DFT results

Cu4AuZn (P21/m) by r2SCAN -> volume 12.8 Å³/atom
NbMo2Ga2 (P4/mbm) by r2SCAN+rVV10 -> density 9.08 g/cm³, cohesive energy 5.13 eV/atom, states at Fermi level 0.598 per eV per atom
Pd4Cu5 (I4/mmm) by r2SCAN -> magnetic moment 0.00 μB/atom
monoclinic Ta3Bi7O18 (C2/m, no. 12), point defect Zr_Bi by the study of a defect in HSE06 (in r2SCAN's lattice) -> defect's acceptor level by HSE06, above the valence-band top 2.62 eV, defect's deepest level by HSE06, from the nearer band edge 0.97 eV, Zr's donor level below the conduction-band bottom, by HSE06 0.97 eV